Computed values

We ran r2SCAN on Ag4CuIn3 [P3m1] (+1.6% biaxial strain in the (11-20) plane, other dimensions held) and found that its DOS within ~0.2 eV of EF is 0.280 states/eV per atom, its E_strain is 4.949 meV per atom and its ⟨σ∥⟩ (tension positive) is 2.645 GPa.
We ran LDA on Y2AuMg [No. 225] and found that its DOS within ~0.2 eV of EF is 0.894 states/eV per atom and its mean Fermi velocity ⟨vF⟩ is 3.207 10⁵ m/s.
When HfPtVS6 [P312] is calculated with rev-vdW-DF2, the DOS within ~0.2 eV of EF is 0.416 states/eV per atom, the spin polarisation in the vicinity of the Fermi level is 99.84 % and the largest on-site spin moment is 1.076 μ_B.
In experiments on LaMnO3 (Pnma), the ordered moment is 3.7 μB (for Mn). When LaMnO3 [Pm-3m] is calculated with PBEsol, the DOS within ~0.2 eV of EF is 0.233 states/eV per atom, the spin polarisation in the vicinity of the Fermi level is -27.30 % and the largest on-site spin moment is 2.823 μ_B.
When AgCuCd4 [No. 12] is calculated with r2SCAN+SOC, the DOS within ~0.2 eV of EF is 0.206 states/eV per atom.
We ran LDA (VWN) on tetragonal BaNi2As2 [No. 139] and found that its DOS within ~0.2 eV of EF is 0.772 states/eV per atom.
We ran PBEsol on AsTe [No. 225] (-0.5% uniaxial deformation along [001]) and found that its DOS within ~0.2 eV of EF is 0.498 states/eV per atom, its mean Fermi velocity ⟨vF⟩ is 15.69 10⁵ m/s, its E_strain is 0.260 meV per atom and its uniaxial normal stress (compression negative) is -0.723 GPa.
In experiments on unstrained MnPd (CuAuI type, P4/mmm), the ordered moment is 4.4 μB (for Mn, 298 K, neutron diffraction). We ran HSE06 on B2 MnPd [No. 221] (under biaxial strain of -2.4% in the (001) plane) (remark: not the ground state) and found that its DOS within ~0.2 eV of EF is 0.276 states/eV per atom, its spin polarisation in the vicinity of the Fermi level is -4.00 %, its largest on-site spin moment is 4.469 μ_B and its ⟨σ∥⟩ (tension positive) is 0.421 GPa.